Simulation summary

amorphous SiO₂ bearing 4.1 OH per nm², with adsorbed AsH₃ (non-dissociative adsorption, θ = 0.69 nm⁻²) was studied in HSE06-D3//r²SCAN+rVV10 (remark: the same calculation in r2SCAN+rVV10 missed its lab check; one small patch, and a learned potential made the glass; the surface is metastable, as it has a lower form), where its Ead (negative values indicate attraction to the surface) equals -0.54 eV.